- HfSSe [C2/m], free-standing 2D crystal, 3-layer-thick film: LDA calculated band gap 0.34 eV